crystal	symmetry	case	functional	result
TiCo2Al2	I4mm, no. 107	(110) facet, d_slab = 11.9 Å	DFT-PBEsol	D(E) averaged from about 0.2 eV below to about 0.2 eV above EF 0.786 states/eV per atom
CaAgF3	R3c, no. 161	(11-20) facet, d_slab = 5.9 Å	hybrid DFT (HSE06)	ionisation energy 7.0 eV
CuNi2In	Cmcm, no. 63	-	DFT-PBEsol	reflectance at 589 nm 56.70 %; refractive index at a wavelength of 589 nm 2.335; k at 589 nm 3.232; refractive index at a wavelength of 193 nm 1.343; k at 193 nm 2.012
scandium tantalate	Pmn21, no. 31	-	DFT-PBEsol	volume 19 A^3/atom